MACE-MPA-0 (machine-learned potential) run on La3AuAl3Si2 (P-62m), (10-10) surface, 12.5 Å slab finished: E_surf = 0.9 J/m^2
HSE run on HfFeB4 (Cmmm), (110) surface, 11.1 Å slab (remark: doubtful: it includes the strain energy of another functional's geometry) finished: E_surf = 3.6 J/m^2
DFT-LDA run on Ta4Ru5Zn (P4/mmm), (110) surface, 8.9 Å film (remark: doubtful: it includes the strain energy of another functional's geometry) finished: E_surf = 2.7 J/m^2
EAM (force field) run on Pt3AgCu8 (C2/m), (001) surface, 19.2 Å slab (remark: doubtful: the cells may differ in a second way, such as a distortion that only some of them made, so their differences needn't come from the stated change) finished: E_surf = 1.9 J/m^2
MACE-MPA-0 (machine-learned potential) run on CoPtNiAl (R3m), (11-20) surface, 5.4 Å slab finished: E_surf = 1.7 J/m^2
r²SCAN+D3(BJ) run on Mg2YPd4Al (R-3m), (11-20) surface, 4.5 Å slab (remark: doubtful: it includes the strain energy of another functional's geometry) finished: E_surf = 1.4 J/m^2
HSE run on Na4AgCl5 (R-3m), (11-20) surface, 5.9 Å slab (remark: doubtful: it includes the strain energy of another functional's geometry) finished: E_surf = 0.3 J/m^2
PET-OMat-S (machine-learned potential) run on ScInAl (P-6m2), (11-20) surface, 7.0 Å slab finished: E_surf = 0.8 J/m^2
HSE12 run on ScSeS (P-1), (100) surface, 14.9 Å slab (remark: doubtful: it includes the strain energy of another functional's geometry) finished: E_surf = 0.7 J/m^2
DFT-LDA run on In2Ga2S5Se (C2), (100) surface, 18.6 Å slab (remark: doubtful: it includes the strain energy of another functional's geometry) finished: E_surf = 0.4 J/m^2
HSE run on Ga4AlN2P3 (R3m), (11-20) surface, 7.2 Å film (remark: doubtful: it includes the strain energy of another functional's geometry) finished: E_surf = 0.5 J/m^2
PET-OMat-S (machine-learned potential) run on Y4TaN5 (I4), (110) surface, 15.8 Å slab finished: E_surf = 1.4 J/m^2
r²SCAN run on CoPt2Ni3 (Cm), (010) surface, 5.3 Å slab (remark: doubtful: the cells may differ in a second way, such as a distortion that only some of them made, so their differences needn't come from the stated change) finished: E_surf = 2.2 J/m^2
HSE run on In5PAs3Sb (Imm2), (010) surface, 8.7 Å slab (remark: doubtful: it includes the strain energy of another functional's geometry) finished: E_surf = 0.5 J/m^2
r²SCAN run on BiGaSe3 (P21/m), (010) surface, 3.9 Å slab (remark: doubtful: it includes the strain energy of another functional's geometry) finished: E_surf = 0.2 J/m^2
r²SCAN+SOC run on CdSe (Pmmn), (100) surface, 6.5 Å slab (remark: doubtful: it includes the strain energy of another functional's geometry) finished: E_surf = 0.3 J/m^2
GGA-PBEsol run on Ti2VMoC4 (R3m), (11-20) surface, 7.5 Å slab finished: E_surf = 3.4 J/m^2
optPBE-vdW run on VCoSi (Pnma), (001) surface, 10.1 Å slab (remark: doubtful: it includes the strain energy of another functional's geometry) finished: E_surf = 3.0 J/m^2
MACE-MPA-0 (machine-learned potential) run on SrAuAg (P-6m2), (11-20) surface, 7.1 Å slab finished: E_surf = 0.6 J/m^2
HSE12 run on Ga2PAs (P21/m), (010) surface, 17.6 Å slab (remark: doubtful: it includes the strain energy of another functional's geometry) finished: E_surf = 0.8 J/m^2
HSE run on Zr2NbAg (P4/mmm), (110) surface, 7.2 Å slab (remark: doubtful: it includes the strain energy of another functional's geometry) finished: E_surf = 1.8 J/m^2
r²SCAN+D3(BJ) run on CaNbRh2 (P4/mmm), (110) surface, 8.9 Å slab finished: E_surf = 1.7 J/m^2
SevenNet-l3i5 (machine-learned potential) run on Ca3Zn2As4 (C2/m), (010) surface, 4.1 Å slab finished: E_surf = 0.7 J/m^2
revTPSS run on LiBC (P63/mmc), (11-20) surface, 4.1 Å slab (remark: doubtful: it includes the strain energy of another functional's geometry) finished: E_surf = 3.0 J/m^2
GGA-PBEsol run on NbRu5 (Cmmm), (100) surface, 3.8 Å film finished: E_surf = 3.2 J/m^2
WC run on InBi (P63mc), (11-20) surface, 7.1 Å slab (remark: doubtful: it includes the strain energy of another functional's geometry) finished: E_surf = 0.3 J/m^2
GGA-PBEsol run on KCN (Cc), (010) surface, 8.7 Å slab finished: E_surf = 0.2 J/m^2
PET-OMAD-S (machine-learned potential) run on Na2HgSnSe4 (I-4), (100) surface, 13.5 Å slab finished: E_surf = 0.2 J/m^2
HSE run on La2NiAgZn (P21/m), (010) surface, 6.7 Å slab (remark: doubtful: it includes the strain energy of another functional's geometry) finished: E_surf = 0.9 J/m^2
GGA-PBEsol run on Hg5SeTe4 (I-4), (100) surface, 10.2 Å film finished: E_surf = 0.3 J/m^2
GGA-PBEsol run on CrMoCN (P-3m1), (11-20) surface, 5.5 Å slab finished: E_surf = 3.2 J/m^2
PET-OMAD-S (machine-learned potential) run on IrPdGe2 (Pmn21), (010) surface, 11.1 Å slab finished: E_surf = 1.9 J/m^2